First-principles data

| Formula | Symmetry | Case | Functional | Remark | Result |
|---|---|---|---|---|---|
| GdSc | Pm-3m, #221 | - | r2SCAN | not the ground state | near-Fermi-level density of states (DOS, window half-width ≈ 0.2 eV) 1.433 states/eV per atom; average Fermi velocity 3.024 10⁵ m/s; spin polarization near the Fermi level 20.82 %; largest on-site spin moment 6.930 μB |
| InPt$_4$Gd | F-43m, #216 | biaxial ε$_∥$ = +0.75%, (001) plane | PBEsol | - | magnetic moment per atom 1.16 μ_B/atom |
| Sn$_4$Na$_9$ | Cmcm, #63 | - | vdW-DF | - | near-Fermi-level density of states (DOS, window half-width ≈ 0.4 eV) 0.284 states/eV per atom |
| MoSiC2 | P63mc | - | PBE | - | near-Fermi-level density of states (DOS, window half-width ≈ 0.2 eV) 0.446 states/eV per atom |